First-principles data

formula  case  functional  remark  initial-state indium 1s core-electron binding energy minus its mean value in the film without defects [eV]  defect-induced initial-state shift in the In 1s binding energy of the same atom [eV]
amorphous InGaZnO4 (cooled at 3 K/ps)  In atom (bonded to 6 O; 3.00 Å from the defect) at an O vacancy holding two H (charge +2; as one H on metal and a hydroxyl; the missing O was bonded to 2 In, 1 Ga and 1 Zn; nearest metals Ga at 1.9 Å, Zn at 2.1 Å, In at 2.3 Å, In at 2.5 Å and Zn at 3.3 Å)  r2SCAN  not checked against measurements; a learned potential made the glass; without the cell's charged background, about 0.2 eV higher per unit of positive charge; with the core hole its sign may differ  0.27  -0.10